Calculated properties

Q: What does r2SCAN give for the neutral N vacancy (site 2 of 2) in C2N3Ta5 [P-6m2, hexagonal] (40-atom host supercell)?
A: The density of states within about 0.4 eV of the Fermi energy is 0.378 states/eV per atom.

Q: What does PET-OMAD-S (machine-learned potential) give for HfZrNb2Si2 [I4mm]?
A: The V/N is 17.6 Å^3/atom.

Task: estimate the GW (G0W0 from r2SCAN) result for a free-standing 2D crystal of InS3Sc [P21/m, monoclinic] (number of layers: 1).
Answer: computed smallest direct gap 4.146 eV

Task: estimate the vdW-DF2 result for O substituting for C (site 1 of 3) in C5MoW4 [P-6m2, hexagonal] (x_O = 20%).
Answer: density of states within about 0.4 eV of the Fermi energy 0.185 states/eV per atom

Q: What does r2SCAN+rVV10 give for a neutral Ga vacancy (site 2 of 3) in InGa3PAs3 [R3m] (32-atom cell, from the pure elements)?
A: The ΔE_f is 4.01 eV.

Q: What does LDA give for the neutral Te vacancy (next to 3 Zr) in TaTe8Zr3 [R-3m, rhombohedral] (24-atom supercell, referenced to the pure elements) (remark: doubtful: it includes the strain energy of another functional's geometry)?
A: The ΔE_f is 3.18 eV.

Task: estimate the HSE06 result for Si substituting for Sb (10-fold site) in AuKRbSb [Amm2, orthorhombic] (1 in every 8 substituted) (remark: doubtful).
Answer: computed largest energy gap near the Fermi level 0.735 eV

Q: What does PBEsol give for a CMg2NTi4(11-20) slab [P-3m1, trigonal] (film 7.6 angstroms in thickness)?
A: The density of states within about 0.2 eV of the Fermi energy is 0.939 states/eV per atom.

Task: estimate the MACE-MPA-0 (machine-learned potential) result for MgScPtAu [F-43m].
Answer: E_form -0.89 eV atom⁻¹

Q: What does SevenNet-0 (machine-learned potential) give for Y substituting for La in Al3LaO6 [C2/c, monoclinic] (1 in every 4 substituted)?
A: The ΔE_sub is 0.23 eV.

Task: estimate the PBEsol result for a (100) thin film of PtZn3 (roughly 8 Å in thickness, outermost Pt sites occupied by Pd) (remark: doubtful).
Answer: density of states within about 0.2 eV of the Fermi energy 0.273 states/eV per atom

Q: What does HISS give for a (101) film of PdAuAl4 (about 14 Å thick ({111} on the underlying cubic axes), with Sn for the outermost Al)?
A: The WF is 4.41 eV.

Task: estimate the r2SCAN+D3(BJ)-ATM result for the neutral Ge vacancy (site 3 of 7) in Ge7Si2Sn7 [P3m1, trigonal] (48-atom host supercell) (remark: doubtful: the moment doesn't fit the electron count, so bands are partly filled on this k-mesh).
Answer: computed energy separation between the highest filled and lowest empty states 0.000 eV

Q: What does PET-OMAD-S (machine-learned potential) give for Cd2Se4Sn [I-4, tetragonal]?
A: The E_form is -0.46 eV atom⁻¹.

Task: estimate the MACE-MPA-0 (machine-learned potential) result for a neutral Sn-on-Ag antisite (site 4 of 7) in Ag14SnGe [Amm2] (32-atom cell, from the pure elements).
Answer: ΔE_f -0.02 eV

Task: estimate the PBEsol result for a neutral Pt-on-Zn antisite defect (site 2 of 2) in Pt4TaZn3 [P4/mmm, tetragonal] (32-atom host supercell).
Answer: density of states within about 0.4 eV of the Fermi energy 0.380 states/eV per atom

Task: estimate the LDA result for P substituting for Se (site 4 of 6) in S4Se6Sn4Zr [P3m1, trigonal] (1 in every 18 substituted) (remark: doubtful: it includes the strain energy of another functional's geometry).
Answer: ΔE_sub 1.81 eV

Q: What does r2SCAN give for Cl substituting for F (6-fold site) in K2ZnF4 [I4/mmm] (1 in 20)?
A: The ΔE_sub is 2.65 eV.

Q: What does HISS+SOC give for a BPt(11-20) slab [P-3m1, trigonal] (film 4.6 angstroms in thickness)?
A: The computed band gap is 0.00 eV.

Q: What does r2SCAN+D4 give for a Cd3HgS2Se2(11-20) slab [R3m, rhombohedral] (film 10.5 angstroms in thickness)?
A: The E_vac − E_CBM is 4.51 eV.

Task: estimate the r2SCAN+SOC result for the (110) surface of ScPt2In [Fm-3m] (11.5 Å film) (remark: doubtful: it includes the strain energy of another functional's geometry).
Answer: surface energy σ 1.17 J/m2

Q: What does HSE06+D3(BJ) give for a free-standing 2D crystal of Br2ClY [C2/m, monoclinic] (3L)?
A: The ionization potential is 8.29 eV.

Q: What does HSE06 give for the neutral Ni vacancy (14-fold site) in Al5Ni2Pt2Ru [P4mm, tetragonal] (40-atom host supercell)?
A: The density of states within about 0.4 eV of the Fermi energy is 0.279 states/eV per atom.

Task: estimate the PBEsol+DMFT result for a free-standing 2D crystal of Pd2S3Se [Pc, monoclinic] (2L).
Answer: largest screened d-shell local moment in the paramagnetic phase 0.025 Bohr magnetons and largest equal-time local magnetic moment of any d shell 0.828 Bohr magnetons